Simulation summary

When CdGeBr₆ [R3̄] (in the unit cell of CdSiBr₆) is calculated with r²SCAN (remark: doubtful), the static k value is 16.1.
When Rb2LuGaBrCl5 [P1] is calculated with r²SCAN, the static k value is 12.2.
When SrZnPtO₄ [P2/m] is calculated with r2SCAN+D3(BJ), the static k value is 10.7.
We ran r2SCAN+D3(BJ)-ATM on K₂HSI [P2₁/m] and found that its static k value is 5.6.
When Cs₂KAc₃Te₆ [C2/m] is calculated with r2SCAN+D3(BJ), the static k value is 11.0.
When SrSbPO6 [P312] (on the lattice of SrSbAsO6) is calculated with PBEsol, the static k value is 11.2.
We ran PBEsol on BaSr₂Zn₃O₆ [C2] (pressure: 3 GPa) and found that its static k value is 12.6.
When Ca2V2O7 [P-1] (+2% biaxial strain in the (001) plane) is calculated with r²SCAN, the static k value is 17.3.
We ran PBEsol on Ca₂OS [R3̄m] and found that its static k value is 16.0.
We ran PBEsol on Sr₂ZrPdO₆ [Fm3̄m] and found that its static k value is 33.0.
When FrRb₃Te₂ [P4̄m2] is calculated with PBEsol, the static k value is 6.3.
We ran PBEsol on CdLuAsS [R3m] (remark: doubtful) and found that its static k value is 11.2.
When ordered BeCdSe₀.₅S₁.₅ [Pm] is calculated with r²SCAN, the static k value is 8.9.
We ran PBEsol on RbTaF6 [Fm-3m] (+2% uniaxial strain along [001]) and found that its static k value is 3.8.
When ZnSe (zinc selenide) [R3m] is calculated with r²SCAN, the static k value is 9.3. As measured, ZnSe (phase not stated) has a static permittivity of 9.12 (298 K, at 10 kHz).
We ran r²SCAN on NaTlCdS2 [C2/m] and found that its static k value is 14.9.